MACE-MPA-0 (machine-learned potential) run on H2O4YYb in #6 finished: energy of formation = -2.42 eV/atom